Calculated properties

dimerized Si(100)-(2×1) with one terminal Si-F bond per dimer atom, etch step (*Si)2(*SiF)SiF + F2(g) → (*Si)2SiF2 + *SiF2 (F2 breaking the Si-Si dimer bond; biaxially strained by -2%), simulation cell of 1.14 nm² by r²SCAN+rVV10 (remark: its k-points omit Γ, so the gap may be too wide) → highest occupied level of the slab (before the step, relative to vacuum) -6.61 eV, lowest unoccupied level of the slab (before the step, relative to vacuum) -5.20 eV, highest occupied level of the slab (after the step, with any gaseous product gone, relative to vacuum) -6.62 eV, lowest unoccupied level of the slab (after the step, with any gaseous product gone, relative to vacuum) -5.26 eV
(101)-oriented alpha-cristobalite SiO₂ with a surface concentration of 4.9 NH₂/nm2, reaction N-H* + SiH3(NiPr2) → N-SiH3* + HNiPr2 (first ligand exchange), in-plane supercell area of 1.63 nm² by r²SCAN+rVV10 (remark: the surface is metastable, as it has a lower form) → highest occupied level of the slab (after the step, with any gaseous product gone, relative to vacuum) -6.15 eV, lowest unoccupied level of the slab (after the step, with any gaseous product gone, relative to vacuum) -0.67 eV, change in the cell's outward dipole (after the step, with any gaseous product gone, from the surface before the step) -0.23 e Å